| formula | symmetry | system | theory | remark | top optical phonon [cm-1] |
|---|---|---|---|---|---|
| Ti₂Pt₂Ni₂InAl | #115 | - | SevenNet-0 (machine-learned potential) | without LO-TO splitting | 285 |
| Rb₂CuAgZn₂Se₄ | #12 | -2.4% uniaxial strain along [100] | r2SCAN+D3(BJ)-ATM | without LO-TO splitting | 316 |
| PdCoIn₂ | #225 | - | PBEsol | without LO-TO splitting | 168 |
| CuGaI₄ | #82 | - | PBEsol | without LO-TO splitting | 210 |